DFT results

W<sub>2</sub>MoSe<sub>9</sub> [Cmmm, orthorhombic] by DFT-PBE => DOS near E<sub>F</sub> (about ±0.4 eV) 0.773 states/eV per atom
TaVN<sub>2</sub> [P4/mmm, tetragonal], under 5 GPa pressure by DFT-PBEsol => volume 10 Å^3/atom
CoZr<sub>3</sub>Ni<sub>2</sub>Si<sub>3</sub> [P3m1, trigonal], biaxial ε<sub>∥</sub> = -2%, (0001) plane by DFT-PBE => DOS near E<sub>F</sub> (about ±0.2 eV) 0.537 states/eV per atom, strain-induced change in total energy 7.759 meV/atom, average in-plane stress (σ<sub>xx</sub> + σ<sub>yy</sub>)/2 (tensile > 0) -3.458 GPa
ordered W<sub>0.5</sub>Mo<sub>0.5</sub>S<sub>2</sub>, two-dimensional crystal, in-plane strain: -0.5%, biaxial by DFT-r2SCAN => electron affinity χ 4.1 eV
Cd4Se3Te [P3m1], -1.5% uniaxial strain along [0001] by DFT-PBEsol (remark: without LO-TO splitting) => ω<sub>max</sub>(Γ) 194 cm-1
ordered Hf<sub>0.5</sub>Zr<sub>0.5</sub>O<sub>2</sub> [I4<sub>1</sub>/a, tetragonal], +0.5% uniaxial deformation along [001] by SevenNet-l3i5 (machine-learned potential) => volume 12 Å^3/atom
alphaII-vanadium oxyphosphate by DFT-PBE (remark: doubtful: it includes the strain energy of another functional's geometry) => formation energy -2.1 eV per atom [measured: VPO5 (phase not stated): formation enthalpy = -1658.5 kJ/mol (298 K)]
ordered In<sub>0.75</sub>Ga<sub>0.25</sub>Se<sub>0.75</sub>S<sub>0.25</sub> [P3m1, trigonal], biaxial ε<sub>∥</sub> = -3%, (0001) plane by B3LYP => computed lowest direct band-gap energy E<sub>dir</sub> 2.178 eV
Sc<sub>2</sub>BN<sub>3</sub> [Immm, orthorhombic] by DFT-PBE => formation energy -0.7 eV per atom
LiAgZn2 [Fm-3m] by MACE-MPA-0 (machine-learned potential) => volume 15 Å^3/atom
Zr<sub>3</sub>SiO<sub>8</sub> [R-3m, rhombohedral] by DFT-PBE => computed lowest direct band-gap energy E<sub>dir</sub> 3.314 eV
Ti<sub>2</sub>IrPtSi<sub>4</sub> [Pm, monoclinic], +0.5% uniaxial deformation along [010] by PET-MAD-S 1.6 (machine-learned potential) => strain-induced change in total energy 0.144 meV/atom, stress along the uniaxial loading direction (positive for tension) 0.628 GPa
Hf4Cr2BN [P-3m1] by MACE-MPA-0 (machine-learned potential) (remark: without LO-TO splitting) => ω<sub>max</sub>(Γ) 391 cm-1
Na2CoSnO4 [C2/m] by DFT-r2SCAN (remark: doubtful) => directionally averaged hole effective mass (harmonic mean) 6.787 m_0
SnGe<sub>2</sub>Se<sub>2</sub>Te [P-3m1, trigonal] by SevenNet-l3i5 (machine-learned potential) => formation energy -0.2 eV per atom
PbSi<sub>3</sub>C<sub>2</sub>Ge<sub>2</sub> [P3m1, trigonal], under 12 GPa pressure by GFN1-xTB (tight binding) => volume 16 Å^3/atom